Calculated properties

## CoTcF6 in No. 148
r²SCAN+U results
electron mass (in the ab plane): 12 m_e
electron mass (along c): 46 m_e